First-principles data

Q: What does LAK ΔSCF on r2SCAN geometries give for an O atom (neighbours Ga at 1.88 Å (which has 4 O), Ga at 1.89 Å (3 O), Ga at 1.92 Å (4 O); 3.01 Å from the defect) at an O vacancy (charge 0; the missing O was bonded to 1 In and 2 Ga; nearest metals Ga at 1.7 Å, In at 1.9 Å, Ga at 2.4 Å, In at 3.3 Å and Ga at 3.4 Å) in amorphous phase of InGaZnO4 (3 K/ps quench) (remark: not checked against measurements; a learned potential made the glass)?
A: The EB(O 1s) − ⟨EB(O 1s, defect-free film)⟩ is 0.06 eV.

Q: What does RPBE//r2SCAN+rVV10 give for the reaction HF(g) → F(surface) + 1/2 H2(g) on MoS2 monolayer with an F adatom density of 11.5 nm⁻² (A = 1.40 nm² per surface cell) (remark: not checked against measurements; a rebuilt layer, which a real surface needn't reach; its electronic state is in doubt)?
A: The average reaction energy from zero to this coverage is 0.97 eV.

Task: estimate the ωB97M-V/C-PCM//B3LYP-D4 result for the breaking of the Si-O bond in a cluster model of SiO2, Si(OH)F2-OSiH3, on reaction with HF2⁻ in the aqueous phase (6 additional explicit water molecules, 1 M etchant, associative mechanism) (remark: this method missed its lab check; the change with temperature is unreliable).
Answer: log10 of the per-bond transition state theory rate in s⁻¹ at 80 °C in 1 M etchant 6.1

Q: What does DD-RSH-CAM give for a potassium atom occupying a zirconium lattice site in zircon-type ZrSiO4 (remark: this charge state isn't settled)?
A: The r_min(K–O), charge state q = -2 is 2.36 angstrom, the distance of the K atom from the lattice site, charge -2 is 0.04 angstrom, the r_min(K–O), charge state q = -3 is 2.35 angstrom and the distance of the K atom from the lattice site, charge -3 is 0.00 angstrom.

Task: estimate the transition-state theory on rev-vdW-DF2//r2SCAN+rVV10 result for the reaction Ru(dmbd)(CO)3 → Ru(dmbd)(CO)2* + CO* (Ru(dmbd)(CO)3 = tricarbonyl(2,3-dimethylbutadiene)ruthenium) at a full inhibitor layer of pyridine (bound by pyridine → C5H4N* + ½ H2; 4.5 per nm²), less one molecule per cell, on bare TiN(100) (1.78 nm² cell, gas at 10 Pa) (remark: not checked against measurements; its electronic state is in doubt; the product can fall back, so it assumes a further step that takes 1 s; with estimated vibrations).
Answer: base-10 logarithm of the per-site net rate in s⁻¹ at 150 °C, assuming no competing reactions -20.6, base-10 logarithm of the per-site net rate in s⁻¹ at 250 °C, assuming no competing reactions -19.8 and base-10 logarithm of the per-site net rate in s⁻¹ at 350 °C, assuming no competing reactions -19.2

Q: What does DFT (r2SCAN) give for a Zn atom (bonded to 3 O; to 4 O without the defect; 2.52 Å from the defect) at an O vacancy (charge +2; the missing O was bonded to 1 Ga and 2 Zn; nearest metals Zn at 2.4 Å, Zn at 2.5 Å, Ga at 3.0 Å, Zn at 3.6 Å and Zn at 3.6 Å) in amorphous In-Ga-Zn oxide (In:Ga:Zn = 1:1:2) (remark: not checked against measurements; a learned potential made the glass; without the cell's charged background, about 0.2 eV higher per unit of positive charge; with the core hole its sign may differ)?
A: The initial-state ΔBE(Zn 1s) vs. the Zn mean in the defect-free film is 0.60 eV and the Zn 1s binding energy shift in the initial-state approximation, relative to the same atom without the defect is 1.15 eV.

Q: What does r2SCAN+rVV10 give for a shorted capacitor of polar (Pca21) Hf0.5Zr0.5O2 (001) between Nb-ended NbN(111) electrodes (8 cation planes thick, ordered alloy, rock-salt NbN strained to fit the film, abrupt single-domain model, polarization counted from cubic fluorite, planes counted from the interface that the polarization points away from) (remark: not checked against measurements; an electrode reconstructed)?
A: The LDOS at EF (cation plane 7) is 0.040 per eV per cation and the LDOS at EF (cation plane 8) is 0.16 per eV per cation.

Task: estimate the DFT (LDA) result for polar orthorhombic (Pca21) Hf0.5Zr0.5O2 with Ti on 6.25% of the cation sites ((111) film at +2% biaxial strain, one quasi-random Hf15Zr15Ti2O64 cell, single domain, axis 1 the long one and 3 along the polarization as counted from fluorite) (remark: not checked against measurements).
Answer: elastic tensor component C11 294 GPa, elastic tensor component C22 370 GPa, elastic tensor component C33 368 GPa, elastic tensor component C23 111 GPa, elastic tensor component C13 76 GPa and elastic tensor component C12 100 GPa